Calculated properties

Formula	Space group	System	Method	Remark	Result
reduced-density amorphous InGaZnO₄ (ρ = 5.24 g cm⁻³)	-	O atom (neighbours Ga at 1.85 Å (which has 4 O), Zn at 1.91 Å (3 O), Zn at 2.06 Å (4 O), Zn at 2.08 Å (3 O); 3.04 Å from the defect) at an O vacancy (charge 0; the missing O was bonded to 1 Ga and 3 Zn; nearest metals Ga at 1.6 Å, Zn at 1.7 Å, Zn at 2.5 Å, Zn at 2.6 Å and Zn at 3.7 Å), convolved with a 1 eV broadening function, energies calibrated on the observed peak of ZnO	r2SCAN with half a core hole	such values missed their lab check; a learned potential made the glass	onset of the O K-edge absorption (where the cross-section reaches 0.25 Mb) 532.33 eV; centroid of the O K-edge absorption (over 528 to 548 eV) 539.00 eV; peak energy of the O K-edge absorption (1st of 4 peaks) 533.2 eV; peak energy of the O K-edge absorption (2nd of 4 peaks) 535.6 eV; peak energy of the O K-edge absorption (3rd of 4 peaks) 537.3 eV; peak energy of the O K-edge absorption (4th of 4 peaks) 543.7 eV
Cl atom transfer from adsorbed SiClCH₃ to the Si-terminated (112) surface of tetragonal WSi₂, leaving SiCH₃*	-	-	r2SCAN+rVV10//rev-vdW-DF2	the same calculation in rev-vdW-DF2 missed its lab check	activation barrier from the adsorbed reactant 0.37 eV
Cu self-diffusion along the Σ13 (431)[-111] symmetric tilt grain boundary in fcc Cu	-	-	r²SCAN	this method missed its lab check	formation energy of the Cu vacancy 0.17 eV; formation energy of the Cu self-interstitial 0.12 eV
the reaction Al(C2H5)3Cl* + TiCl3* → Al(C2H5)2Cl* + Ti(C2H5)Cl3* on Al-terminated γ-TiAl(110)	-	-	optB88-vdW//rev-vdW-DF2	this method puts whole depositions too far uphill	reaction energy (each species adsorbed separately) -0.71 eV
CaF2	Fm-3m	interstitial W	r²SCAN	the spin is unsure; a lower state may be missing	unpaired electrons (charge +4) 2; unpaired electrons (charge +3) 1; unpaired electrons (charge +2) 0.0; unpaired electrons (charge +1) 1; unpaired electrons (charge 0) 0.0; local moment on the W atom (charge +4, in its PAW sphere) 1.72 μB
hydroxylated ZrO₂(1̄11) in the monoclinic phase, with 4.5 bridging OH/nm²	-	tricarbonyl(2,3-dimethylbutadiene)ruthenium adsorbed, A = 1.33 nm² per cell	r2SCAN+rVV10	not checked against measurements	molecular adsorption energy (negative if bound) -0.94 eV
the gas-phase dissociative electron attachment e⁻ + S2Cl2 → SSCl + Cl⁻	-	parent molecule: disulfur dichloride	PBE0-D3(BJ)//ωB97X-D3(BJ)	not checked against measurements	thermochemical threshold energy at 0 K -1.34 eV
HCl on a (2×2)-O overlayer at fcc hollows on Ir(111), θ_O = 1/4 ML	-	molecular adsorption, coverage 0.98 nm⁻²	rev-vdW-DF2	not checked against measurements; at best metastable, as a reacted form is lower in r2SCAN+rVV10	adsorption energy (negative if bound) -0.50 eV
4H-SiC	P63mc	interstitial H, 4H polytype, charge 0, spin 1/2, about C3v symmetry, nucleus: Si with 4 C at 1.89 to 1.91 Å and 1 H at 1.94 Å, 1.94 Å from the atom with the most spin, mean of 3 alike	PBEsol on HSE06 geometries	this charge is never the stable one; the isotropic part lacks core polarization	isotropic ²⁹Si hyperfine coupling a -39.6 MHz; axial ²⁹Si hyperfine coupling b (A∥ = a + 2b) 0.14 MHz
second intermediate in the aqueous cleavage of the Ge-N bond of Ge(OH)3-NHGe(OH)3 (a cluster model of the oxidised surface of a nitride of Ge) by HF2⁻	-	3 further explicit waters, etchant at 1 mol/L, associative path; at this point: adduct	ωB97M-V/SMD//B3LYP-D4	-	Ge-N Wiberg bond order (bond to the leaving group) 0.46; intrinsic atomic orbital charge on the central Ge 1.74 e; intrinsic atomic orbital charge on the leaving N -0.90 e; Ge-F Wiberg bond order (new bond) 0.50
wurtzite ZnO	P63mc	Pt on Zn's site, charge +1, spin 1/2, about Cs symmetry, nucleus: O with 4 Zn at 1.97 to 1.98 Å, 5.2 Å from the atom with the most spin, mean of 2 alike	PBEsol on HSE06 geometries	-	quadrupole coupling eQVzz/h of ¹⁷O 0.20 MHz; net spin on the atom (in its Voronoi cell) 0.012 electrons
interstitial O₂ in amorphous In-Ga-O (In:Ga = 1:2)	-	next to a cavity, relaxed structure at charge 0: triplet O₂ bound to In through one O at 2.61 Å, second O not metal-bound	r²SCAN	a learned potential made the glass; not checked against measurements, and a related check on crystals missed; one site in one model	effective correlation energy U 0.23 eV
ZnEt2 adsorbed on bare GaAs(110)	-	coverage 0.74 per nm², intact	RPBE-D3//r2SCAN+rVV10	the same calculation in r2SCAN+rVV10 missed its lab check; at best metastable, as a reacted form is lower in r2SCAN+rVV10	adsorption energy (negative if bound) -0.74 eV
α-cristobalite SiO₂(101) at a single-silanol coverage of 4.9 groups/nm²	-	etch step (*O)SiF3 + H2S(g) → *OH + SiF3(SH)(g) (H2S breaking the last Si-O back bond; once the site has reacted with 2 HF), simulation cell of 1.63 nm²	HSE06-D3(BJ)//r2SCAN+rVV10 with a CCSD(T) cluster correction	not checked against measurements	adsorption energy before reaction (negative if bound) -0.48 eV; reaction energy (from the separated reactants to the separated products) 0.94 eV; reaction energy (from the separated reactants to the adsorbed products, before desorption) 0.37 eV; desorption energy of the gaseous product 0.57 eV
wurtzite GaN with Lu on 33.3% of the cation sites	-	(0001) film at +1% biaxial strain, one quasi-random Ga32Lu16N48 cell	LDA	not checked against measurements	static permittivity perpendicular to c (at fixed strain) 10.93; static permittivity along c (at fixed strain) 13.96
gaseous GeCl(OH)2	-	name: chlorodihydroxogermanium	ωB97X-D3(BJ)	-	Ge-Cl distance 2.177 Å; Ge-O distance (center to ligand) 1.767 Å; Cl-Ge-O angle 110 degrees; O-Ge-O angle 102 degrees
LaIr2Ge2	P4/nmm	r2SCAN structure	LAK + Boltzmann transport with a constant mean free path	the same calculation in r2SCAN missed its lab check; a component's sign depends on the scattering that is assumed; so anisotropic that a polycrystal's value can lie far from the mean	ordinary weak-field Hall coefficient at 295 K (negative if electron-like) (field along a) 4.89 ×10⁻¹⁰ m³/C; ordinary weak-field Hall coefficient at 295 K (negative if electron-like) (field along c) 0.594 ×10⁻¹⁰ m³/C; ordinary weak-field Hall coefficient at 295 K (negative if electron-like) (averaged over directions) 3.46 ×10⁻¹⁰ m³/C
aluminium nitride (AlN)	-	C-for-N substitution (C_{N}), total spin moment of 0 μB in the +3 charge state and 1 μB in the +2 charge state	HISS	one charge is never the lowest (negative U); a lower electronic state was found; the spin is unsure; such values missed their lab check	emission width at 0 K (electron capture at charge +3) 0.65 eV
vacant O site with 2 N occupying 2 adjacent O sites, near the amorphous Al₂O₃/amorphous InGaZnO₄ interface	-	within non-crystalline InGaZnO₄, 6.4 Å from interface no. 1	HSE	one site in one model; a metastable level; the glass itself may hold the carrier; includes a wider rearrangement of the stack; this method missed its lab check	transition level above valence band of amorphous InGaZnO4 (+2/+1) 2.24 eV
a-InGaZnO (In:Ga:Zn = 3:1:2) with one O atom replaced by N	-	first coordination shell of the O site before defect formation: Zn 1.93 Å, In 2.17 Å, Zn 2.22 Å, In 2.26 Å	HISS	a learned potential made the glass; not checked against measurements, and a related check on crystals missed; one site in one model	transition level below conduction band (+1/-1) 0.81 eV; transition level above valence band (+1/-1) 2.06 eV
2nd TS for Ge-O cleavage with OH⁻(aq) as the etching species and the Ge(OH)₂F-OGe(OH)₃ cluster standing in for GeO₂	-	3 further explicit waters, etchant at 1 mol/L, associative path; at this point: Ge-O breaks	B3LYP-D4/C-PCM	-	Ge-O distance (bond to the leaving group) 2.763 Å; magnitude of the imaginary frequency 90 cm-1
yttrium-doped wurtzite AlN (16.7% of cation sites)	-	(0001) growth plane, +1% biaxial strain, disorder represented by a single quasi-random Al₄₀Y₈N₄₈ supercell	LDA	not checked against measurements	lattice constant a 3.238 Å; lattice constant c 4.985 Å
reaction FeF₂(CO)(g) + e⁻ → FeF(CO)⁺(g) + F(g) + 2e⁻	-	-	CCSD(T)//ωB97X-D3(BJ)	not checked against measurements	thermochemical threshold energy at 0 K 12.89 eV
monoclinic hafnium dioxide	-	N–H complex (N_{O}–Hᵢ), charge 0, on the O site with 3 Hf at 2.04 to 2.14 Å, atom: N with 1 H at 1.03 Å, 3 Hf at 2.11 to 2.19 Å and 2 O at 2.58 to 2.63 Å, part of the defect	HSE06 ΔSCF on r2SCAN geometries	such values missed their lab check	core-level N 1s binding-energy shift (relative to N on O's site at charge -1) 1.12 eV